Simulation summary

decomposition of surface-bound MoO(OH)Cl$_{2}$ to surface-bound MoOCl$_{2}$ and OH on silicon-terminated Mo$_{3}$Si(110) by r2SCAN+rVV10//rev-vdW-DF2 (remark: this method puts whole depositions too far uphill) => reaction energy (each species adsorbed separately) 0.08 eV
amorphous Ta$_{2}$O$_{5}$ with 4.7 OH/nm², reaction [C4H9O3P]H* + Ru(EtCp)2 → [C4H9O3P]Ru(EtCp)* + EtCpH (Ru(EtCp)2 = bis(ethylcyclopentadienyl)ruthenium) at a full inhibitor layer of butylphosphonic acid (bound by BuPO3H2 + OH* → PC4H10O3* + H2O; 4.7 per nm²), less one molecule per cell,, in-plane cell area 1.27 nm² by r2SCAN+rVV10 (remark: not checked against measurements; one patch of a glass that a learned potential made; the reference layer relaxed to a lower form; the slab has a lower form) => reaction energy (from the separated reactants to the adsorbed products) 0.27 eV
bare TiSi$_{2}$(001) in the C54 phase, reaction SiMe2(NMe2)2 → C6H17N2Si* + H* (by C-H scission; SiMe2(NMe2)2 = bis(dimethylamino)dimethylsilane), in-plane cell area 1.57 nm² by optB88-vdW//r2SCAN+rVV10 (remark: not checked against measurements; other bonds change too; the slab has a lower form) => reaction energy (from the separated reactants to the adsorbed products) -0.80 eV
amorphous Al2O3 with 7.2 OH per nm², reaction [C5H5N]* + Mo(CO)6 → [C5H5N]Mo(CO)5* + CO at a full inhibitor layer of pyridine (bound by pyridine → pyridine*; 0.9 per nm²), 1.11 nm² cell by rev-vdW-DF2//r2SCAN+rVV10 (remark: not checked against measurements; a product has no bond to the surface, and might desorb; one patch of a glass that a learned potential made; other bonds change too; the slab has a lower form) => reaction energy (from the separated reactants to the adsorbed products) 0.64 eV, reaction energy (from the separated reactants to the separated products) 0.90 eV
Al(N(CH$_{3}$)$_{2}$)2(Cp)* → Al(N(CH$_{3}$)$_{2}$)(Cp)* + N(CH$_{3}$)$_{2}$* on the Al/Ir-terminated IrAl(110) surface by RPBE//rev-vdW-DF2 (remark: this method puts whole depositions too far uphill) => reaction energy (each species adsorbed separately) -0.09 eV
Al–CH$_{3}$CH(CH$_{2}$)CH$_{3}$ bond cleavage in Al(CH$_{3}$CH(CH$_{2}$)CH$_{3}$)2F* giving Al(CH$_{3}$CH(CH$_{2}$)CH$_{3}$)F* + CH$_{3}$CH(CH$_{2}$)CH$_{3}$* on the Al termination of Al$_{3}$Ta(110) by RPBE//rev-vdW-DF2 (remark: this method puts whole depositions too far uphill) => reaction energy (each species adsorbed separately) -0.02 eV
the reaction CH3CN* + O* → CH2CN* + OH* on Cu(111) by rev-vdW-DF2 (remark: not checked against measurements) => reaction energy (each species adsorbed separately) 0.00 eV
amorphous SiO$_{2}$ with 4.1 OH/nm², reaction [C4H12NSi]* + Ru(chd)(CO)3 → [C4H12NSi]Ru(chd)(CO)2* + CO (Ru(chd)(CO)3 = tricarbonyl(1,3-cyclohexadiene)ruthenium) at a full inhibitor layer of bis(dimethylamino)dimethylsilane (bound by SiMe2(NMe2)2 + H* → SiC4H12N* + C2H7N; 2.1 per nm²), less one molecule per cell,, in-plane cell area 1.45 nm² by rev-vdW-DF2//r2SCAN+rVV10 (remark: not checked against measurements; one patch of a glass that a learned potential made; the reference layer relaxed to a lower form; the slab has a lower form) => reaction energy (from the separated reactants to the adsorbed products) 0.67 eV, reaction energy (from the separated reactants to the separated products) 0.81 eV